Computed values

Calculations on Ag_i in α-calcium fluoride with r2SCAN with HSE06 band edges (remark: a lower state may be missing; the guest may have taken a host atom's site; less sure for a partly filled d or f shell; the host's gap may be too narrow) yield a (+/-) CTL above the VBM of 7.42 eV and a (+/-) CTL below the CBM of 2.02 eV.
With optB88-vdW//rev-vdW-DF2, we obtain for cyclo-C(CO)CHCHCHCH adsorbed on Rh(100) (remark: the same calculation in rev-vdW-DF2 missed its lab check) a binding energy to the surface (negative if bound) of -3.79 eV and a formation energy E_f with respect to gaseous H2O, CH4 and H2 of 5.28 eV.
Calculations on HfO2 (polar orthorhombic, No. 29) doped with La on 6.25% of cation sites and H on 3.12% of anion sites (stress-free, single Hf30La2O62H2 special quasirandom structure, collective polarization reversal through the Pbcm intermediate with oxygen crossing the cation planes) with HSE06 on r2SCAN+rVV10 geometries yield a theoretical bandgap energy (at the transition state) of 5.74 eV.
With HSE06, we obtain for Te_Si–O_i in silicon-I (spin state with total moment 1 μB for defect charge +1 and 0 μB for defect charge 0) (remark: depends on the cell's size) a mass-weighted displacement ΔQ between charge states +1 and 0 of 0.45 amu^½ Å and a largest single-atom relaxation between charge states +1 and 0 of 0.04 Å.